Compound & Space group & System & Functional & Valence band maximum below the vacuum level [eV] \\
\hline
ZnCu$_{2}$Sr$_{2}$O$_{2}$S$_{2}$ & I4/mmm & (0 0 1) slab, outermost layer half a plane of Cu, subsurface S, from the bulk band edges & r2SCAN meta-GGA & 4.15 \\